With r2SCAN, we obtain for Pd on Hf's site in monoclinic HfO2 (P21/c) (net spin 1 μB at charge -3 and 0 μB at charge -4) (remark: it has rearranged away from the named sites; a lower electronic state was found; such values missed their lab check) a lattice relaxation energy in charge state -3, starting from the relaxed structure of charge state -4 of 1.82 eV and a lattice relaxation energy in charge state -4, starting from the relaxed structure of charge state -3 of 1.64 eV. With HSE06, we obtain for an Ag_i center in low quartz (SiO2) (net spin 0 μB at charge +1 and 1 μB at charge 0) (remark: one charge is never the lowest (negative U); from an extrapolated curve; such values missed their lab check) a lattice relaxation energy in charge state 0, starting from the relaxed structure of charge state +1 of 1.27 eV. With r2SCAN, we obtain for a S_N center in beta-Si3N4 (on the N site with 3 Si neighbours at a mean 1.74 Å, net spin 1 μB at charge -2 and 0 μB at charge -3, in a metastable form at charge -3) (remark: it has rearranged away from the named sites; one charge is never the lowest (negative U); such values missed their lab check) a lattice relaxation energy in charge state -2, starting from the relaxed structure of charge state -3 of 1.03 eV, a mean number of phonons emitted (Huang–Rhys factor) on relaxing in charge state -2 from the charge -3 geometry of 30, an effective harmonic phonon energy of the q = -2 potential energy curve in the -2/-3 configuration coordinate diagram of 29 meV, a lattice relaxation energy in charge state -3, starting from the relaxed structure of charge state -2 of 1.00 eV, a mean number of phonons emitted (Huang–Rhys factor) on relaxing in charge state -3 from the charge -2 geometry of 22 and an effective harmonic phonon energy of the q = -3 potential energy curve in the -2/-3 configuration coordinate diagram of 39 meV.